Task: estimate the rev-vdW-DF2//r²SCAN+rVV10 result for the reaction OH(surface) + 1/2 Br2(g) → Br(surface) + 1/2 O2(g) + 1/2 H2(g) on hydroxylated bixbyite In₂O₃(111) (3.4 bridging OH nm⁻²) after exchange of 3.4 OH nm⁻² for Br (1.78 nm² cell) (remark: not checked against measurements).
Answer: mean energy change of the reaction on going from zero to this coverage 1.19 eV

Q: What does LAK on r²SCAN geometries give for an O atom (bonded to 2 In and 2 Ga at 1.96 to 2.34 Å) in InGaZnO₄ with an amorphous structure (defect-free, quenched sample 5) (remark: such values missed their lab check; a learned potential made the glass)?
A: The ¹⁷O QCC (C_Q) is 2.55 MHz.

Task: estimate the HSE06 ΔSCF on r²SCAN+rVV10 geometries result for a Zr atom (in Cl2H2NZr; bonded to N and 2 Cl, and to 2 O of the surface) of the adsorbed product of the step O-ZrCl3* + NH3 → O-ZrCl2(NH2)* + HCl (earlier: ZrCl4 binds at O-H and loses Cl as HCl) on (101) face of alpha-cristobalite SiO₂ carrying 4.9 hydroxyls per square nanometre as single silanols (coverage 0.61 per nm²) (remark: not checked against measurements; the product may have lower forms; less sure for a transition metal in a compound).
Answer: Zr 3d5/2 XPS peak shift in binding energy, referenced to Zr with 4 bonded Cl neighbours in ZrCl₄ vapour -1.13 eV

Q: What does ωB97X-D3(BJ) give for the gas-phase reaction HF + Si(OH)3(Si(OH)3) → SiH(OH)3 + SiF(OH)3 (second reactant: a molecular model of an oxygen vacancy, which is an Si-Si bond; surface modeled: silica)?
A: The entropy of reaction at 298 K and 1 bar is 41.8 J/(mol K) and the zero-point energy difference (products minus reactants) is 1.8 kJ mol⁻¹.

Q: What does B2GP-PLYP-D3(BJ)//ωB97X-D3(BJ) give for gaseous RhCp(CO) (name: carbonyl(cyclopentadienyl)rhodium) (remark: not checked against measurements)?
A: The anion VDE is 2.17 eV.

Q: What does DFT (r2SCAN) give for a S-for-O substitution in alpha-Al₂O₃?
A: The number of unpaired spins in charge state +4 is 0.0, the number of unpaired spins in charge state +2 is 0.0, the number of unpaired spins in charge state +1 is 1, the number of unpaired spins in charge state 0 is 0.0 and the local magnetic moment on the S atom in charge state +1, within its PAW sphere is 0.44 μB.

Task: estimate the PBEsol at r²SCAN's lattice result for a B-for-Si substitution complexed with a Ti-for-Si substitution in β-Si₃N₄ (P6₃/m, No. 176) (charge -1, Cs symmetry, local vibrational mode: the 2nd highest of 3, in a phonon gap) (remark: its lab check passed, but had no case like this).
Answer: harmonic vibrational frequency 821 cm-1

Task: estimate the DFT-PBEsol result for the band of the bend of SiH bonded to three Si (4 modes per cell) at the reacting site before the step O-H* + MoO2Cl2 → O-MoO2Cl* + HCl on Si(100)-(2×1) with coadsorbed OH and H (one pair per dimer, all OH along one edge of the dimer row) (1.2 nm² cell).
Answer: ω_harm (intensity-weighted mean) 577 cm-1

Q: What does ωB97X-D3(BJ) give for gaseous AsO(OH)⁺ (doublet, cation of: hydroxooxoarsenic)?
A: The length of the shortest bond between central As and ligand O is 1.690 Å, the maximum centre-to-ligand As–O distance is 1.716 Å and the angle subtended at As by two O atoms is 99 deg.

Q: What does optB88-vdW on rev-vdW-DF2 geometries give for an ordered monolayer of the carboxylic acid C13H10O2 (R-COOH → RCOO* + ½ H2, R = biphenyl-4-yl) on clean Mo(110) (remark: this kind of calculation missed its lab check; at one density or more, a carboxylate has bent over, and binds through its carbon too)?
A: The packing density with the lowest energy per molecule among 3.58, 4.09 and 4.77 is 4.09 molecules/nm².

Q: What does PBE0-D3(BJ) on r²SCAN+rVV10 geometries give for the reaction Si-H + H2O → Si-OH + H2 of one molecule with one Si-H bond in a-SiN:H ([H] = 20 at.%, cell composition Si₄₄N₆₂H₂₆) (at one 1.47 Å bond picked as typical, with the attacked Si bonded to 1 H and 3 N, and the leaving H to 1 Si) (remark: the glass is a bond-switching model)?
A: The computed electronic gap of the cell at k = 0 before the gas molecule enters is 6.01 eV, the computed Γ-point electronic gap of the cell in the initial state (molecule in place, not yet reacted) is 6.08 eV, the computed band gap Eg at Γ for the transition structure is 5.99 eV and the computed Eg(Γ) of the product cell is 5.98 eV.

Task: estimate the detailed balance with unit sticking on rev-vdW-DF2 result for WOCl adsorbed on W(110) (remark: this method missed its lab check on binding energies).
Answer: log10 of the thermal desorption rate constant k_des in s⁻¹ at 200 °C -51.2, log10 of the thermal desorption rate constant k_des in s⁻¹ at 300 °C -39.0 and log10 of the thermal desorption rate constant k_des in s⁻¹ at 400 °C -30.4